## orthorhombic TaNbNiAl5 in Pmm2
PBEsol results
θD from the mean sound velocity: 480.0 K

## orthorhombic ordered Mg0.5Hg0.5S0.75Se0.25 in Cmm2
r2SCAN results
θD from the mean sound velocity: 203.7 K

## trigonal ordered Zr0.75Ti0.25Sb0.5As0.5 in P-3m1, P3m1 site ordering, fraction of unlike pairs = 5%
PET-MAD-S 1.6 (machine-learned potential) results
θD from the mean sound velocity: 336.4 K

## rhombohedral Rb2InBiI6 in R3
PBEsol results
θD from the mean sound velocity: 89.56 K

## Sr2AgAuO4 in C2/m
PBEsol results
θD from the mean sound velocity: 286.5 K

## NiAs-type NbS in P63/mmc
AM05 results
θD from the mean sound velocity: 541.1 K

## orthorhombic Ni3Zn3Ga2 in Pmmm
r2SCAN results
θD from the mean sound velocity: 323.4 K

## CsCl-type USb
PBEsol results
θD from the mean sound velocity: 182.8 K

## monoclinic In8N2AsP3Sb2 in C2
SevenNet-0 (machine-learned potential) results
θD from the mean sound velocity: 184.9 K

## BaCuPSe4 in I-4
r2SCAN results
θD from the mean sound velocity: 165.6 K

## orthorhombic Hf4NbWN6 in Amm2
r2SCAN results
θD from the mean sound velocity: 532.8 K

## orthorhombic In3S4 in Cmmm, at the lattice parameters of Sc3S4
r2SCAN results
θD from the mean sound velocity: 362.4 K